DFT results

## Na5PS (P4/mmm)
r²SCAN results
electron effective mass: 0.20 m_e

## CuRbS (P63/mmc)
HSE06 results
electron effective mass: 0.24 m_e